Q: What does the study of doping limits (r²SCAN, against HSE06's band edges) give for ordered ZnSn0.5Si0.5P2 (I-4, tetragonal)?
A: The E_CBM − E_pin for n-type doping is 0.33 eV and the VBM-referenced Fermi energy at the hole-doping limit is 0.06 eV.

Q: What does the study of doping limits (r²SCAN+rVV10, against HSE06's band edges) give for Tl2HgCl8 (C2/m, monoclinic)?
A: The E_CBM − E_pin for n-type doping is 0.58 eV.

Q: What does the study of doping limits (r²SCAN, against HSE06's band edges) give for Cu2HgGeSe2S2 (C2)?
A: The E_CBM − E_pin for n-type doping is 0.12 eV and the VBM-referenced Fermi energy at the hole-doping limit is 0.02 eV.

Q: What does the study of doping limits (r²SCAN+rVV10, against HSE06's band edges) give for Sm2SnI2 (R-3m, rhombohedral)?
A: The E_CBM − E_pin for n-type doping is -3.23 eV.

Task: estimate the the study of doping limits (r²SCAN, against HSE06's band edges) result for Cu2HgGeSeS3 (Cm, monoclinic).
Answer: E_CBM − E_pin for n-type doping 0.14 eV, VBM-referenced Fermi energy at the hole-doping limit 0.18 eV and max(n-type doping limit below CBM, p-type doping limit above VBM) 0.18 eV

Q: What does the study of doping limits (r²SCAN, against HSE06's band edges) give for GeSi7 (P-43m)?
A: The E_CBM − E_pin for n-type doping is -1.38 eV and the VBM-referenced Fermi energy at the hole-doping limit is -1.45 eV.

Task: estimate the the study of doping limits (r²SCAN+rVV10, against HSE06's band edges) result for CdAlBiTe (Pmn2_1, orthorhombic).
Answer: E_CBM − E_pin for n-type doping -0.29 eV

Task: estimate the the study of doping limits (r²SCAN, against HSE06's band edges) result for Cu2Al2Te3Se (C2).
Answer: E_CBM − E_pin for n-type doping 1.11 eV, VBM-referenced Fermi energy at the hole-doping limit -0.21 eV and lower of the n-type and p-type doping limits -0.21 eV